First-principles data

At the r²SCAN level, interstitial O in amorphous In-Ga-Zn-O with an In:Ga:Zn atomic ratio of 2:1:2 (charge -1, with O bonded to Ga at 2.06 Å, In at 2.26 Å, In at 2.27 Å) (remark: a learned potential made the glass; a lower form of another sort isn't counted) shows a Bader charge q_Bader of that O of -0.96 e. At the r²SCAN level, interstitial O in amorphous In-Ga-Zn-O with an In:Ga:Zn atomic ratio of 2:3:1 (charge -1, with O bonded to In at 2.23 Å, In at 2.45 Å, In at 2.50 Å) (remark: a learned potential made the glass) shows a Bader charge q_Bader of that O of -0.82 e.